Simulation summary

compound  symmetry  functional  calculated band-gap energy [eV]
orthorhombic Cu₂FeGeS₄  Pmn2₁  DFT (r2SCAN)  0.9